When H on O's site in a stack of amorphous HfO2 and amorphous SiO2 between TiN(001) electrodes with 1.7 more O per nm² (2.1 Å from the electrode's outer plane at interface 2 (with the amorphous SiO2), at a site bonded to 1 Si + 1 Ti, 8.6×10¹³ per cm²) is calculated with LAK (remark: one site in one model; only its sign was checked against measurements), the shift in electron barrier height (positive if the EWF increases) is -0.16 eV.